* rhombohedral Mg2MoNbO6 in No. 146: r²SCAN+U F_vib(50 K) 69 meV atom⁻¹, F_vib(100 K) 69 meV atom⁻¹, F_vib(200 K) 62 meV atom⁻¹, F_vib(298 K) 48 meV atom⁻¹, F_vib(600 K) -29 meV atom⁻¹, F_vib(1000 K) -187 meV atom⁻¹
* Ba7In(BO3)6 in R-3: DFT (r2SCAN) F_vib(50 K) 78 meV atom⁻¹, F_vib(100 K) 76 meV atom⁻¹, F_vib(200 K) 63 meV atom⁻¹, F_vib(298 K) 42 meV atom⁻¹, F_vib(600 K) -54 meV atom⁻¹, F_vib(1000 K) -233 meV atom⁻¹